According to HSE06, MgMnIn2Br6 [P-1] has a calculated VBM–CBM gap of 3.6 eV. According to r²SCAN, Hf4GeC3 [P6_3/mmc] has a calculated VBM–CBM gap of 0.0 eV. According to r²SCAN, AcAmZr2O7 [Imma] has a calculated VBM–CBM gap of 0.7 eV. According to HSE06, Li5Hf2F13 [C2/m] has a calculated VBM–CBM gap of 9.3 eV.